DFT results

formula	space group	theory	incompressibility [GPa]
Pt<sub>2</sub>MgCaO<sub>6</sub>	No. 146	MACE-MPA-0+D3(BJ) (machine-learned potential)	172
Ti<sub>2</sub>GeO	No. 160	DFT-PBEsol	172